DFT results

Within r2SCAN+rVV10, averaged at 300 K, orthorhombic gallium aluminum oxide Ga3AlO6 (Pna2_1) is found to have a mean hole mass of 6.12 mₑ. Within r2SCAN, without spin-orbit coupling, averaged at 300 K, over all directions, scheelite-type yttrium arsenate is found to have a mean hole mass of 3.73 mₑ. orthorhombic BN (boron nitride) (Fmm2) was studied in r2SCAN+rVV10, without spin-orbit coupling, averaged at 300 K, over all directions, where its mean hole mass equals 0.93 mₑ. Within r2SCAN+rVV10, averaged at 300 K, orthorhombic SiBAsO6 (P2_12_12_1) is found to have a mean hole mass of 10.54 mₑ. Within r2SCAN+rVV10, averaged at 300 K, orthorhombic lithium gallium tin oxide LiGaSn2O6 (Pnn2) is found to have a mean hole mass of 2.94 mₑ. monoclinic sodium bismuth titanium oxide NaBiTiO4 (P2/c) was studied in r2SCAN+rVV10, without spin-orbit coupling, averaged at 300 K, over all directions, where its mean hole mass equals 2.11 mₑ. Within r2SCAN+rVV10, without spin-orbit coupling, averaged at 300 K, over all directions, tetragonal SiS2 (I-42d) is found to have a mean hole mass of 1.29 mₑ. tetragonal magnesium zinc oxide MgZnO2 (P4/mmm) was studied in r2SCAN, averaged at 300 K, over all directions, where its mean hole mass equals 0.92 mₑ. Within r2SCAN+rVV10, without spin-orbit coupling, averaged at 300 K, over all directions, orthorhombic Mg3In2AlP3Se3 (Pmn2_1) is found to have a mean hole mass of 0.51 mₑ. Within r2SCAN, averaged at 300 K, over all directions, monoclinic Ga(OH)2F (C2) is found to have a mean hole mass of 5.65 mₑ. Within r2SCAN, averaged at 300 K, over all directions, orthorhombic lithium copper aluminum sulfide Li3Cu2Al5S10 (Pna2_1) is found to have a mean hole mass of 3.37 mₑ. tetragonal K2Ba3Hf2O5ClF5 (P4mm) was studied in r2SCAN+rVV10, without spin-orbit coupling, averaged at 300 K, over all directions, where its mean hole mass equals 1.83 mₑ.